Computed values

* B2Cu2KLaSe6 (P-3): HSE06 hybrid DFT magnetic moment per atom 0.0 μB/atom
* B2Co2N3Y3 (I4/mmm): r2SCAN meta-GGA magnetic moment per atom 0.0 μB/atom
* 1T-titanium dichloride: r²SCAN+rVV10 (remark: the magnetic order is undecided) magnetic moment per atom 0.0 μB/atom
* tin(II) tetrafluoroborate (Sn(BF4)2) (I-4): HSE06+D3 magnetic moment per atom 0.0 μB/atom